PBE run on Al2 Ga1 In1 Se6, 2D slab finished: cell length a = 3.810 Å, b-axis length = 7.356 Å, mean distance to the closest neighbouring atom = 2.456 Å, thickness d from the bottommost to the topmost atom = 6.253 Å, minimum first-shell distance around In = 2.680 Å, distance from indium to the furthest atom in its first coordination sphere = 2.741 Å
PBE run on TaNb3N4 in Pm, +1% uniaxial strain along [010] finished: cell length a = 5.631 Å, b-axis length = 3.256 Å, c lattice constant = 5.719 Å, density = 8.168 g/cm^3, mean distance to the closest neighbouring atom = 2.053 Å